Computed values

[PBEsol+D3] GaAl₃In₄S₆Se₂, two-dimensional structure (remark: doubtful: it includes the strain energy of another functional's geometry): mixing enthalpy ΔH_mix with respect to In₂Ga₂S₃Se and In₂Al₂S₃Se in the same 2D structure = 4.835 meV/atom
[DFT (r2SCAN)] Ga₃AlIn₄S₆Se₂, two-dimensional structure: mixing enthalpy ΔH_mix with respect to In₂Ga₂S₃Se and In₂Al₂S₃Se in the same 2D structure = -3.125 meV/atom